Simulation summary

At the the study of a defect (r2SCAN, against HSE06's band edges, with one trapped carrier's self-interaction removed) level, a F dopant on an O site in aluminum tantalate in Pbcn, #60 shows a formation energy of the defect with the Fermi level at mid-gap, under growth conditions that favour it of -0.81 eV.
According to the study of a defect (r2SCAN, against HSE06's band edges), a substitutional Se atom in open-framework silicon (Si24) has a formation energy of the defect with the Fermi level at mid-gap, under growth conditions that favour it of 1.88 eV and an E_form (lowest-energy defect site, midgap E_F, growth conditions favouring the defect) of 1.85 eV.
At the the study of a defect (r2SCAN, against HSE06's band edges) level, an interstitial Ni atom in ordered Cd0.5Zn0.5SiP2 in I-4, #82 shows a formation energy of the defect with the Fermi level at mid-gap, under growth conditions that favour it of 1.48 eV and a ΔE_f of the interstitial (E_F at mid-gap, μ of the pure element) of 0.88 eV.
According to the study of a defect (r2SCAN, against HSE06's band edges), a Pd dopant on a Ga site in CuGaSeS in I212121, #24 has a formation energy of the defect with the Fermi level at mid-gap, under growth conditions that favour it of 1.10 eV.